DFT (r2SCAN) gives a Ga atom (bonded to 4 O at 1.83 to 1.85 Å) in amorphous InGaZnO4 of low density (5.24 g/cm³) (defect-free, quenched sample 3) (remark: such values missed their lab check; a learned potential made the glass) a ⁷¹Ga NMR quadrupolar coupling parameter C_Q of -11.5 MHz and a quadrupolar asymmetry parameter ηQ of 0.83.